{"compound": "(101) surface of α-cristobalite SiO2 with 4.9 Q³ silanols/nm²", "system": "band of the wag of CH2 bonded to two C (mixed with the C-C stretch of CH bonded to two C and Ru; bend of CH bonded to two C and Ru; one mode per cell) at the reacting site before the step O-Ru(EtCp)* + N2H4 → O-Ru(NHNH2)* + EtCpH (earlier: Ru(EtCp)(dmpd) binds at O-H and loses dmpd as Hdmpd; dmpd = 2,4-dimethylpentadienyl), cell covering 1.6 square nanometres", "method": "r2SCAN+rVV10", "remark": "not checked against measurements", "IR intensity per cell with the field normal to the surface [km/mol]": 0.2}
{"compound": "HfZrO4", "space_group": "Cmmm", "system": "Cd on Zr's site, with the pure elements as reservoirs", "method": "rev-vdW-DF2 with HSE06 band edges", "remark": "not checked against measurements", "ΔH_f (E_F = E_VBM + E_g/2) [eV]": 7.42, "lowest-formation-energy charge state at midgap [e]": -2}
{"compound": "net reaction Pt(CH3)2(CO)2(gas) + 2 N2O(gas) → Pt(solid) + 4 CO(gas) + 3 H2(gas) + 2 N2(gas)", "method": "ωB97M-V with measured sublimation enthalpies", "remark": "this method missed its lab check", "Δ_rH(298 K) [eV]": -4.20}
{"compound": "single O vacancy in the near-interface region of an amorphous SiO2/(010)-oriented β-Ga2O3 structure", "system": "0.4 Å into the amorphous SiO2 from interface 1, at a site bonded to 2 Ga + 1 Si, Fermi level at the VBM of β-Ga2O3, against O2 molecules", "method": "r²SCAN", "remark": "one site in one model; not checked against measurements", "formation energy for a defect charge of 0 [eV]": 4.59}
{"compound": "α-Al2O3", "space_group": "R-3c", "system": "C on Al's site next to Zn on Al's site, charge +2, spin 1, about C1 symmetry, nucleus: O with 4 Al at 1.88 to 2.05 Å, 4.48 Å from the atom with the most spin", "method": "r2SCAN on HSE06 geometries", "remark": "in a test radical the isotropic part was over 25% off the all-electron value", "isotropic part of the ¹⁷O hyperfine tensor [MHz]": -17.3, "anisotropic ¹⁷O hyperfine coupling constant b (A∥ = a + 2b) [MHz]": -16.7}
{"compound": "monoclinic HfO2", "space_group": "P21/c", "system": "Mg on Hf's site next to Zr on Hf's site, charge 0", "method": "r²SCAN", "remark": "such values missed their lab check, which had only other elements", "defect-induced change in the 4f binding energy of one hafnium atom 3.2 Å from the center of the defect (initial-state model, relative to the perfect crystal) [eV]": -0.19, "defect-induced change in the 4f binding energy of one hafnium atom 4.3 Å from the center of the defect (initial-state model, relative to the perfect crystal) [eV]": -0.15}
{"compound": "V_O with added N near the a-SiO2/a-InGaZnO4 interface", "system": "0.8 Å from interface 1 on the amorphous InGaZnO4 side", "method": "r²SCAN", "remark": "one site in one model; a metastable level in HSE06; the glass itself may hold the carrier; includes a wider rearrangement of the stack; an unsure charge correction; the same calculation in HSE06 missed its lab check", "E(+4/+3) − E_V, with E_V of amorphous InGaZnO4 [eV]": 1.17}
{"compound": "HCHO(ads) → HCO(ads) + H(ads) on Ru(0001) at a PhEt precoverage of 1.3 nm⁻²", "system": "1.59 nm² cell, PhEt: ethylbenzene", "method": "harmonic transition-state theory on rev-vdW-DF2", "remark": "this method missed its lab check on clean surfaces' barriers", "decadic logarithm of the forward rate coefficient in s⁻¹ at 200 °C": 11.7, "decadic logarithm of the forward rate coefficient in s⁻¹ at 300 °C": 12.0, "decadic logarithm of the forward rate coefficient in s⁻¹ at 400 °C": 12.1}
{"compound": "the gas-phase protolysis In(CH3)3 + (CH3)3CNH2 → In((CH3)3CNH)(CH3)2 + CH4", "method": "ωB97M-V//ωB97X-D3(BJ)", "enthalpy change of the reaction at 298 K [kJ mol⁻¹]": -46.2, "Gibbs free energy of reaction at 100 °C and 1 bar [kJ mol⁻¹]": -30.9, "Gibbs free energy of reaction at 200 °C and 1 bar [kJ mol⁻¹]": -26.5, "Gibbs free energy of reaction at 300 °C and 1 bar [kJ mol⁻¹]": -22.0, "Gibbs free energy of reaction at 400 °C and 1 bar [kJ mol⁻¹]": -17.5}
{"compound": "rutile GeO2", "space_group": "P4_2/mnm", "system": "W on the Ge site, direction-averaged, defect charge +2, carrier-phonon scattering not included", "method": "HSE06 (partly with r2SCAN force constants) + T-matrix and Boltzmann transport", "remark": "the same calculation in r2SCAN missed its lab check on dopants that give free carriers; the defect's scattering is probably a little low", "κ_L at room temperature with 1 × 10¹⁷ defects/cm³ [W/(m·K)]": 52.4, "phonon thermal conductivity at room temperature and a defect density of 1 × 10¹⁸ cm⁻³ [W/(m·K)]": 52.0, "300 K lattice thermal conductivity at a defect density of 1E19 cm-3 [W/(m·K)]": 49.0, "phononic thermal conductivity at room temperature with 1 × 10²⁰ defects per cubic centimeter [W/(m·K)]": 35.5, "phonon thermal conductivity at room temperature and a defect density of 1 × 10²¹ cm⁻³ [W/(m·K)]": 15.4}
{"compound": "a shorted capacitor of monoclinic (P21/c) ZrO2 (001) between Ta-ended TaN(111) electrodes", "system": "8 cation planes thick, clamped to the polar phase's lattice, twofold axis a along the polar phase's long axis, rock-salt TaN strained to fit the film, abrupt single-domain model", "method": "RPBE on r2SCAN+rVV10 geometries", "remark": "not checked against measurements; a band edge may be pinned at the Fermi level", "magnitude of E_⊥ in the film [MV/cm]": 0.0}
{"compound": "In-Ga-Zn oxide (amorphous, 1:3:2 metal atomic ratio)", "system": "Ga atom (bonded to 4 O; 2.92 Å from the defect) at an O vacancy (charge +2; the missing O was bonded to 1 In and 2 Ga; nearest metals In at 2.2 Å, Ga at 2.4 Å, Ga at 2.8 Å, Ga at 2.9 Å and Zn at 3.0 Å)", "method": "r²SCAN", "remark": "not checked against measurements; a learned potential made the glass; without the cell's charged background, about 0.2 eV higher per unit of positive charge; with the core hole its sign may differ", "initial-state ΔBE(Ga 1s) vs. the Ga mean in the defect-free film [eV]": -0.19, "ΔE_B(Ga 1s, initial state) with respect to the same site in the defect-free cell [eV]": 0.10}
{"compound": "Pca2₁ Hf0.5Zr0.5O2 with 3.12% Zn on cation sites, compensated by vacancies on 1.56% of O sites", "system": "(001) film, -2% biaxial strain, Zr16Hf15ZnO63 SQS cell, homogeneous polarization switching via Pbcm with O crossing the cation planes", "method": "GGA-PBEsol", "remark": "the same calculation in r2SCAN+rVV10 missed its lab check; real films switch at far lower fields", "intrinsic switching field from the maximum slope of the energy path, forward [MV/cm]": 17.9, "backward intrinsic coercive field (maximum-slope estimate from the switching path) [MV/cm]": 18.5}
{"compound": "V_O defect in the interface region of a-Y2O3 on a-SiO2", "system": "1.3 Å into the amorphous Y2O3 from interface 1, total charge 0, reaction: among the atoms of the O vacancy + H2, a step that breaks Y-O, Y-H, Y-O and Y-H and forms Y-H, Y-O, Y-H and Y-H", "method": "HISS", "remark": "one path at one site in one model; an end point may not be fully relaxed; the path dips below its end; not checked against measurements", "FS energy referenced to the separated reactants, neutral site and gas-phase H2 [eV]": -1.96}
{"compound": "Si", "system": "Ni in an interstitial position next to Al at a substitutional site, net magnetization 1 μB (q = 0), 0 μB (q = -1)", "method": "r²SCAN", "remark": "other motions may carry the capture; such barriers missed their lab check, and real ones can be far lower", "electron capture barrier from Marcus theory (initial charge state 0) [eV]": 0.22}
{"compound": "SiO2/Si(110)", "system": "Si atom (bonded to 2 O at 1.61 to 1.62 Å and 2 Si at 2.30 to 2.33 Å; bonded to the added O; 1.1 Å into the Si from the interface) at interstitial O (charge 0; 0.7 Å into the Si from the interface) in a stack", "method": "HSE06", "remark": "one small model of the interface", "ground-state IAO charge of Si [e]": 1.01}
{"compound": "gas-phase reaction between RuCl2(CO)3 and SiCl2 yielding the insertion product Ru(SiCl3)Cl(CO)3", "method": "PW6B95-D3(BJ)//ωB97X-D3(BJ) (ωB97X-V for some structures)", "remark": "the same calculation in ωB97M-V missed its lab check on activation energies", "enthalpy of the singlet transition state for step 2 of 2 relative to the separated reactants at 298 K [kJ mol⁻¹]": -214.8}
{"compound": "amorphous indium gallium oxide with an atomic In:Ga ratio of 3:1", "system": "In atom (bonded to 5 O and 1 H; to 6 O without the defect; 2.01 Å from the defect) at an O vacancy holding one H (charge -1; as H on metal; the missing O was bonded to 4 In; nearest metals In at 2.0 Å, In at 2.3 Å, In at 2.3 Å, In at 2.3 Å and In at 3.6 Å)", "method": "LAK on r2SCAN geometries", "remark": "such values missed their lab check, which had only other elements; a learned potential made the glass; it may ionize in a larger cell; metals trap two of the electrons, and in HSE06 such forms are almost never as stable as charge +1", "¹¹⁵In C_Q [MHz]": -125}
{"compound": "Si occupying one C site near the interface between (1-100)-oriented 4H-SiC and its SiO2 overlayer", "system": "on the 4H-SiC side, 2.1 Å from interface 2, site with 4 Si nearest neighbors", "method": "HSE06", "remark": "one site in one model", "total spin magnetic moment (q = 0) [μ_B]": 0.00, "d(Si–C), shortest bond of the Si atom, q = 0 [Å]": 1.861, "IAO partial charge on Si (charge state 0) [e]": 0.81}
{"compound": "HfS2 (P-3m1) with Nb on 4.17% of the Hf sites (6.2×10²⁰ cm⁻³)", "system": "bulk layered crystal, periodic array of neutral dopants, at the undoped r2SCAN+rVV10 lattice, site symmetry 2/m, no spin-orbit coupling", "method": "r2SCAN on r2SCAN+rVV10 geometries", "remark": "not checked against measurements; another form is close in energy, and other methods may prefer it", "majority-spin energy shift due to doping of the lowest-lying state of the split conduction band bottom [eV]": -0.688, "lowest majority-spin CBM sublevel spectral weight [%]": 9, "shift ΔE of the second-lowest CBM-derived majority-spin level upon doping [eV]": -0.263, "SW of the second-lowest conduction-band-edge sublevel, majority spin [%]": 33, "ΔE on doping of the third-lowest level into which the CB edge splits, majority spin [eV]": 0.070, "majority-spin spectral weight of the third-lowest split conduction-band-edge level [%]": 44}
{"compound": "amorphous indium gallium oxide with an atomic In:Ga ratio of 1:2", "system": "Ga atom (bonded to 4 O; 3.56 Å from the defect) at interstitial H (charge -1; as a hydroxyl; nearest metals Ga at 2.4 Å, Ga at 2.5 Å, Ga at 2.7 Å, Ga at 2.8 Å and In at 3.2 Å)", "method": "r²SCAN", "remark": "such values missed their lab check; a learned potential made the glass; it may ionize in a larger cell; metals trap two of the electrons, and in HSE06 such forms are almost never as stable as charge +1", "⁷¹Ga quadrupole coupling C_Q (eQV_zz/h) [MHz]": -27.6, "quadrupolar asymmetry parameter η_Q": 0.87}
{"compound": "h-BN", "space_group": "P6_3/mmc", "system": "N-on-B antisite, at the measured lattice, charge +1, spin 1/2, about D3h symmetry, nucleus: N with 1 N at 1.38 Å and 2 B at 1.48 Å, 1.38 Å from the atom with the most spin, mean of 3 alike", "method": "HSE06", "net p-electron spin within the atom's projector augmented-wave sphere [electrons]": 0.065}
{"compound": "ceria (CeO2)", "space_group": "Fm-3m", "system": "Cr on the Ce site", "method": "r²SCAN", "remark": "this charge state isn't settled", "shortest Cr–O separation, defect charge -2 [Å]": 1.76, "off-centre displacement of the Cr atom at charge -2 [Å]": 0.78}
{"compound": "Nb in place of one Ti atom 0.4 Å below the Si/Ti-terminated TiSi(210) surface", "system": "axes b < c < a", "method": "rev-vdW-DF2", "remark": "this method missed its lab check on pure metals", "reaction energy ΔE for host + Nb(s) → Nb-substituted host + Ti(s) [eV]": 0.42, "segregation energy ΔE_seg referenced to a like site 5.1 Å beneath the surface (negative values favour this site) [eV]": 0.14}
{"compound": "amorphous gallium zinc oxide with an atomic Ga:Zn ratio of 1:5", "system": "Zn atom (bonded to 4 O; 3.18 Å from the defect) at an O vacancy (charge 0; the missing O was bonded to 1 Ga and 2 Zn; nearest metals Ga at 1.5 Å, Zn at 1.5 Å, Zn at 1.8 Å, Ga at 3.1 Å and Zn at 3.2 Å)", "method": "LAK on r2SCAN geometries", "remark": "such values missed their lab check; a learned potential made the glass", "⁶⁷Zn quadrupole coupling constant (C_Q) [MHz]": 42.4}
{"compound": "3C-SiC", "space_group": "F-43m", "system": "Mg on Si's site, 3C polytype, charge +1, spin 3/2, about Td symmetry, nucleus: Mg with 4 C at 2.13 Å, part of the defect, 2.13 Å from the atom with the most spin", "method": "PBEsol on HSE06 geometries", "remark": "the isotropic part lacks core polarization", "²⁵Mg isotropic hyperfine coupling constant [MHz]": 3.25, "anisotropic ²⁵Mg hyperfine coupling constant b (A∥ = a + 2b) [MHz]": 0.00}
{"compound": "the reaction Ta((CH3)3CN)(N(CH3)2)3* → Ta(N(CH3)2)3* + (CH3)3CN* on N-terminated ε-TaN(10-11)", "method": "harmonic transition-state theory on optB88-vdW//rev-vdW-DF2", "remark": "the same calculation in rev-vdW-DF2 missed its lab check on barriers; a much lower path may exist", "decadic logarithm of the forward rate coefficient in s⁻¹ at 200 °C": 1.1, "decadic logarithm of the forward rate coefficient in s⁻¹ at 300 °C": 3.1, "decadic logarithm of the forward rate coefficient in s⁻¹ at 400 °C": 4.6, "log10 of the site-normalized backward rate constant in s⁻¹ at unit coverages, 300 °C": -11.1, "base-10 logarithm of the reactive sticking coefficient at 300 °C": 0.0}
{"compound": "amorphous Ga2O3", "system": "O atom (neighbours Ga at 1.84 Å (which has 4 O), Ga at 1.86 Å (4 O), Ga at 1.98 Å (3 O); 2.16 Å from the defect) at an O vacancy (charge 0; the missing O was bonded to 3 Ga; nearest metals Ga at 1.4 Å, Ga at 1.6 Å, Ga at 2.3 Å, Ga at 3.1 Å and Ga at 3.6 Å)", "method": "r²SCAN", "remark": "such values missed their lab check; a learned potential made the glass", "oxygen-17 quadrupolar coupling C_Q [MHz]": 6.32, "quadrupolar asymmetry parameter η_Q": 0.26}
{"compound": "W(110) with no preadsorbed species", "system": "band of the symmetric W-C stretch of C bonded to Mo, O and three W (mixed with the skeletal bend at C bonded to Mo, O and three W; the higher in wavenumber of 2 such; one mode per cell) at the reacting site after the step Mo(CO)6 → Mo(CO)5* + CO*, cell covering 1.1 square nanometres", "method": "r2SCAN+rVV10", "remark": "the product may have lower forms", "mean bond length ⟨r⟩ of the stretching bonds [Å]": 2.208, "longitudinal Cartesian force constant between the bonded atoms [eV/Å²]": 6.9, "share of the assigned vibration in the band [%]": 35}
{"compound": "gas-phase dissociative ionization e⁻ + Hf(NMe2)3(OSiH3) → Hf(NMe2)2(OSiH3)⁺ + NMe2 + 2 e⁻", "method": "B2GP-PLYP-D3(BJ)//ωB97X-D3(BJ)", "remark": "not checked against measurements", "thermodynamic threshold (T = 0 K) [eV]": 9.78}
{"compound": "GaN", "system": "Mn on the Ga site next to Be on the Ga site, q = +1, point group Cs", "method": "r²SCAN", "average distance between the defect Be atom and 3 neighboring N atoms [Å]": 1.742, "net spin magnetic moment [μ_B]": 2}
{"compound": "gaseous Ti(NEt2)", "system": "name: (diethylamido)titanium", "method": "G0W0@ωB97X-D3(BJ)//ωB97X-D3(BJ)", "remark": "not checked against measurements; a ground state's spin is unsure", "IE of occupied level 7, numbered from the top with degenerate levels merged [eV]": 12.2, "IE of occupied level 8, numbered from the top with degenerate levels merged [eV]": 13.0, "IE of occupied level 9, numbered from the top with degenerate levels merged [eV]": 13.9, "IE of occupied level 10, numbered from the top with degenerate levels merged [eV]": 14.3, "IE of occupied level 11, numbered from the top with degenerate levels merged [eV]": 15.1, "IE of occupied level 12, numbered from the top with degenerate levels merged [eV]": 15.7}